Simulation summary

Within HSE12, CaCu₄In (F4̄3m, no. 216) is found to have a near-Fermi-level density of states (DOS, window half-width ≈ 0.4 eV) of 0.287 states/eV per atom.
The neutral Nᵢ defect in Ti₆CuZn (P4/mmm, no. 123) (supercell of 32 atoms) was studied in DFT-r2SCAN, where its maximum host-atom displacement Δr_max equals 0.083 Å.